Calculations on ReTa2W2 (space group I4mm) with r2SCAN yield a lowest q = 0 optical phonon frequency ν_opt (minus sign if imaginary) of 105.1 1/cm.